Simulation summary

RPBE on rescaled r2SCAN geometries run on TiSi2 in Cmcm, interstitial Ar, another low site, Ar takes a site of Si and pushes that atom out, Ar next to 2 Ti and 7 Si, host Si displaced off the lattice sites, 0.69 Å from the nearest ideal Si site (remark: not checked against measurements; the lowest interstitial has a host atom off its site, which may take a high barrier to reach; the small cell strains the interstitial, raising its energy) finished: energy relative to the most stable r2SCAN site (Ar with 2 Ti and 7 Si neighbors, host Si displaced off the lattice sites) excluding zero-point energy = 0.07 eV
RPBE on rescaled r2SCAN geometries run on NbAl3 in I4/mmm, interstitial Cl, another low site, Cl next to 5 Al and 1 Nb, host Al displaced off the lattice sites, 1.43 Å from the nearest ideal Al site (remark: not checked against measurements) finished: energy relative to the most stable r2SCAN site (Cl with 5 Al and 1 Nb neighbors) excluding zero-point energy = 0.02 eV
DFT (r2SCAN) run on rhodium silicide (RhSi) in Pnma, orthorhombic, P in an interstitial position (P_{i}), another low-energy configuration, substitutional P on the Si sublattice with the ejected Si left off-lattice, P with 6 Rh and 2 Si neighbors and 0.07 Å from the closest Si site of the perfect crystal (remark: not checked against measurements; the lowest interstitial has a host atom off its site, which may take a high barrier to reach) finished: energy relative to the most stable r2SCAN site (P with 6 Rh and 2 Si neighbors, host Si displaced off the lattice sites) excluding zero-point energy = 0.01 eV
PBEsol on rescaled r2SCAN geometries run on MoN in Pnma, interstitial Cl, another low site, Cl takes a site of N and pushes that atom out, Cl next to 6 Mo and 8 N, host N displaced off the lattice sites, 0.10 Å from the nearest ideal N site (remark: not checked against measurements; the small cell strains the interstitial, raising its energy) finished: energy relative to the most stable r2SCAN site (Cl with 6 Mo and 7 N neighbors, host N displaced off the lattice sites) excluding zero-point energy = 0.49 eV
PBEsol on rescaled r2SCAN geometries run on diniobium nitride (Nb2N) in P-31m, trigonal, Cl in an interstitial position (Cl_{i}), other low-energy geometry: Cl_N with the ejected host N off-lattice, Cl–Nb coordination number 6, Cl offset 0.04 Å from the nearest ideal N site (remark: not checked against measurements; the lowest interstitial has a host atom off its site, which may take a high barrier to reach) finished: energy relative to the most stable r2SCAN site (Cl with 6 Nb and 1 N neighbors, host N displaced off the lattice sites) excluding zero-point energy = -0.06 eV
RPBE on rescaled r2SCAN geometries run on W in Pm-3n, interstitial He, another low site, He next to 4 W, 1.79 Å from the nearest ideal W site (remark: not checked against measurements) finished: ΔE without ZPE vs. the lowest-energy r2SCAN site (He next to 4 W) = 0.09 eV
r2SCAN on rescaled RPBE geometries run on cobalt (Co) in Fm-3m, cubic, P in an interstitial position (P_{i}), ferromagnetic, a further low-energy configuration, P surrounded by 6 Co, with host Co pushed off the lattice sites, 1.32 Å from the nearest ideal Co position (remark: not checked against measurements; this functional tends to overestimate metals' moments) finished: site energy relative to the RPBE ground-state site (P with 6 Co neighbours), no zero-point correction = 0.02 eV
RPBE on rescaled r2SCAN geometries run on iridium monosilicide (IrSi) in Pnma, orthorhombic, P in an interstitial position (P_{i}), another low-energy configuration, substitutional P on the Si sublattice with the ejected Si left off-lattice, P with 6 Ir and 2 Si neighbors and 0.06 Å from the closest Si site of the perfect crystal (remark: not checked against measurements; the lowest interstitial has a host atom off its site, which may take a high barrier to reach) finished: energy relative to the most stable r2SCAN site (P with 6 Ir and 2 Si neighbors, host Si displaced off the lattice sites) excluding zero-point energy = 0.11 eV